[PBE] InBP2(11-20) surface (#156), t_film = 3.7 Å: mean nearest-neighbor separation = 2.041 Å, film thickness measured between the outermost atomic centers = 2.651 Å, smallest interatomic separation = 1.881 Å
[PBE] FeCoB2(0 1 0) surface (#11), t_film = 6.0 Å: mean nearest-neighbor separation = 1.924 Å, film thickness measured between the outermost atomic centers = 4.431 Å, smallest interatomic separation = 1.774 Å
[PBEsol] NbMo2(10-10) surface (#164), t_film = 7.9 Å (remark: doubtful: the cells may differ in a second way, such as a distortion that only some of them made, so their differences needn't come from the stated change): mean nearest-neighbor separation = 2.531 Å, film thickness measured between the outermost atomic centers = 5.944 Å, smallest interatomic separation = 2.499 Å
[PBE] GaAl2(0 0 1) surface (#12), t_film = 14.1 Å: mean nearest-neighbor separation = 2.868 Å, film thickness measured between the outermost atomic centers = 12.03 Å, smallest interatomic separation = 2.842 Å
[PBE] W2Te3S, 2D sheet: mean nearest-neighbor separation = 2.623 Å, thickness excluding van der Waals radii = 4.263 Å, a-axis lattice constant = 6.803 Å, lattice parameter b = 12.34 Å, average distance from Te to its 3 nearest neighbors = 2.779 Å, average distance from S to its 3 nearest neighbors = 2.475 Å
[PBE] InGaBi2(11-20) surface (#156), t_film = 9.4 Å: mean nearest-neighbor separation = 2.817 Å, film thickness measured between the outermost atomic centers = 7.877 Å, smallest interatomic separation = 2.754 Å
[PBE] NiAs, (11-20) film, about 7 Å thick, with Co for the outermost Ni: mean nearest-neighbor separation = 2.319 Å, thickness excluding van der Waals radii = 5.776 Å, distance from a substituted site to the nearest host atom in the film = 2.256 Å
[PBEsol] C40 VSi2 (P6222), (0001) surface, 4.2 Å film: mean nearest-neighbor separation = 2.427 Å, film thickness measured between the outermost atomic centers = 2.310 Å, smallest interatomic separation = 2.427 Å
[PBEsol] pseudobrookite-type magnesium dititanate(0 0 1) surface, t_film = 5.0 Å: mean nearest-neighbor separation = 1.810 Å, film thickness measured between the outermost atomic centers = 4.069 Å, smallest interatomic separation = 1.677 Å
[PBEsol] iron monoboride(0 0 1) surface (#62), t_film = 5.9 Å: mean nearest-neighbor separation = 1.888 Å, film thickness measured between the outermost atomic centers = 4.888 Å, smallest interatomic separation = 1.676 Å
[rev-vdW-DF2] SnCdSSe (R3m), sheet, 1 layer: mean nearest-neighbor separation = 2.615 Å, thickness excluding van der Waals radii = 5.026 Å, a-axis lattice constant = 4.141 Å
[r2SCAN] Cs2BrI(1 1 0) surface (#123), t_film = 6.2 Å: mean nearest-neighbor separation = 3.707 Å, film thickness measured between the outermost atomic centers = 3.371 Å, smallest interatomic separation = 3.631 Å
[PBE] PbGe(1 1 0) surface (#216), t_film = 9.1 Å: mean nearest-neighbor separation = 2.777 Å, film thickness measured between the outermost atomic centers = 7.546 Å, smallest interatomic separation = 2.753 Å
[PBE] orthorhombic lanthanum tantalate(0 1 0) surface, t_film = 22.5 Å: mean nearest-neighbor separation = 2.037 Å, film thickness measured between the outermost atomic centers = 20.69 Å, smallest interatomic separation = 1.881 Å
[PBEsol] cinnabar-type mercuric selenide(10-10) surface, t_film = 6.1 Å: mean nearest-neighbor separation = 2.522 Å, film thickness measured between the outermost atomic centers = 4.117 Å, smallest interatomic separation = 2.492 Å
[PBE+D3(BJ)] 1T-tin(IV) selenide (#164), 2D sheet, 3 monolayers: mean nearest-neighbor separation = 2.730 Å, thickness excluding van der Waals radii = 15.24 Å, average spacing between neighboring layers = 6.023 Å
[PBEsol] MgZnO2(1 1 0) surface (#123), t_film = 4.2 Å: mean nearest-neighbor separation = 2.108 Å, film thickness measured between the outermost atomic centers = 2.254 Å, smallest interatomic separation = 2.096 Å
[PBEsol] LaAu2, (110)-cut slab, t ≈ 8 Å, outermost Au atoms replaced with In: mean nearest-neighbor separation = 2.854 Å, thickness excluding van der Waals radii = 7.153 Å, distance from a substituted site to the nearest host atom in the film = 2.728 Å
[PBEsol] Ga2AlP3(1 0 0) surface (#119), t_film = 3.9 Å: mean nearest-neighbor separation = 2.286 Å, film thickness measured between the outermost atomic centers = 3.385 Å, smallest interatomic separation = 2.281 Å
[PBEsol] Mg3HgSTe3(11-20) surface (#156), t_film = 4.5 Å: mean nearest-neighbor separation = 2.596 Å, film thickness measured between the outermost atomic centers = 3.030 Å, smallest interatomic separation = 2.374 Å
[PBEsol] GeSnSSe(11-20) surface (#160), t_film = 6.0 Å: mean nearest-neighbor separation = 2.480 Å, film thickness measured between the outermost atomic centers = 3.959 Å, smallest interatomic separation = 2.333 Å
[PBEsol] ilmenite-type MgSnO3 (R-3), (0001) surface, 9.4 Å film: mean nearest-neighbor separation = 1.994 Å, film thickness measured between the outermost atomic centers = 7.575 Å, smallest interatomic separation = 1.901 Å
[r2SCAN] SnSiO4(1 0 0) surface (#113), t_film = 6.8 Å: mean nearest-neighbor separation = 1.740 Å, film thickness measured between the outermost atomic centers = 6.460 Å, smallest interatomic separation = 1.634 Å
[PBEsol] zinc thiogallate, (101)-cut slab, slab thickness of about 9 Å, indexed in the ordered cell, S atoms nearest the surface replaced with O: mean nearest-neighbor separation = 2.047 Å, thickness excluding van der Waals radii = 7.128 Å, distance from a substituted site to the nearest host atom in the film = 1.741 Å